crystal; system; theory; remark; net impact-induced energy change after slab relaxation, counting departed species at rest and taking the unimpacted slab plus free projectile as zero [eV]
initially bare Si(100), with buckled dimers (p(2×2)), after adding 8.5 F per nm²; one impact of a neutral 25 eV Ar atom, incident along the normal, on a line that passes 0.78 Å from F 1.4 Å above the top and 0.24 Å from Si 0.1 Å below the top, slab at 0 K; RPBE on r2SCAN geometries; "not checked against measurements; one trajectory, not a mean"; 6.06